DFT results

| Formula | Case | Functional | Remark | Result |
|---|---|---|---|---|
| bare Ru(0001) | reaction Hf(NMe2)4 → C8H23HfN4* + H* (by C-H scission; Hf(NMe2)4 = tetrakis(dimethylamido)hafnium) at a full inhibitor layer of acetylacetone (enol) (bound by Hacac → C5H7O2* + ½ H2; 2.5 per nm²), 1.57 nm² cell | r²SCAN+rVV10 | the inhibitors move aside, over an unknown barrier | reacting C-H distance at the transition state 1.41 angstrom; reacting H-Ru distance at the transition state 1.86 angstrom; reacting C-Ru distance at the transition state 2.97 angstrom |
| bare W(110) | reaction Mo(PhEt)2 → C16H19Mo* + H* (by C-H scission; Mo(PhEt)2 = bis(ethylbenzene)molybdenum) at a full inhibitor layer of butanal (bound by butanal → C4H7O* + ½ H2; 4.0 per nm²), less one molecule per cell,, 1.48 nm² cell | r²SCAN+rVV10 | - | reacting C-H distance at the transition state 1.50 angstrom; reacting H-W distance at the transition state 3.03 angstrom; reacting C-W distance at the transition state 2.46 angstrom |